With DFT (r2SCAN), we obtain for CaFe2Ga2C in P4/mmm, tetragonal a lightness (L*) of 72, an a* (CIELAB colour) of 1, a CIE b* of -4 and a C*_ab of 4.
With DFT (r2SCAN), we obtain for Sr2Cu4GaSi3 in P-4m2 an energy width ΔE of the hyperbolic window of 0.00 eV and a mean interband ε″ (800–2500 nm) of 24.
Calculations on Sr8Ca2Mg in C2/m, monoclinic with DFT (r2SCAN) yield an avg. Bader vol. (Sr) of 43.1 Å^3, an avg. Bader vol. (Ca) of 64.3 Å^3 and an avg. Bader vol. (Mg) of 69.0 Å^3.
With DFT (r2SCAN), we obtain for SrRhPtSi2 in I-4m2 an ω_p of 4.12 eV, a Fermi-surface rms average of v_F of 4.33 ×10⁵ m/s, an interconnect figure of merit ρλ of 14.6 ×10⁻¹⁶ Ω m², a smallest intraband plasma frequency of 4.01 eV, a maximum plasma frequency of 4.33 eV and a ρλ along the most favorable axis of 13.8 ×10⁻¹⁶ Ω m².